According to HSE06, Sr3PCl3 (Pm-3m) has a calculated band gap of 2.48 eV.

At the r²SCAN level, NiTi5N3 (P4/mmm) shows a calculated band gap of 0.00 eV.

At the HSE06 level, CuLuSrSe3 (Cmcm) shows a calculated band gap of 1.95 eV.

At the HSE06 with spin-orbit coupling level, NaSbSe2 (C2/c) shows a calculated band gap of 0.80 eV. Measurements on NaSbSe2 (Fm-3m) find a band gap of 1.3 eV (298 K, approximate).

At the GW (G₀W₀@r2SCAN) level, TbCsSiS4 (P2_12_12_1) (remark: 4f levels left out) shows a calculated band gap of 4.71 eV.

According to HSEsol, GaCdSiN3 (Cc) has a calculated band gap of 3.06 eV.

At the r2SCAN+rVV10 level, Ga(OCN)3 (Cm) shows a calculated band gap of 4.03 eV.

At the r²SCAN level, Sr2AuP2O8 (C2/m) shows a calculated band gap of 1.01 eV.

According to r2SCANh, Si3P4S12 (I-43d) has a calculated band gap of 3.68 eV.

At the HSE06 level, MgBeTe2 (I-42d) shows a calculated band gap of 2.90 eV.

At the r²SCAN level, Zn2LiKP2 (P-3m1) shows a calculated band gap of 1.74 eV.

According to DD-RSH-CAM with spin-orbit coupling, HgK4As2 (R-3m) has a calculated band gap of 2.02 eV.